| Compound | Theory | Remark | log₁₀ of the free-hole density n_h in cm⁻³ | Base-10 logarithm of the compensating charge per cubic centimeter | log10 dopant solubility [cm^-3] | μ − μ_sat [eV] |
|---|---|---|---|---|---|---|
| 4H-SiC crystal grown in hydrogen (10^−4 bar, 2100 °C, anion share 0.8) with Al incorporated at 10^18.1 cm⁻³ and then heat-treated at 1950 °C | r2SCAN | hydrogen from H2 or its compound with the anion, whichever gives it the lower chemical potential | 17.52 | 13.6 | 20.54 | -1.81 |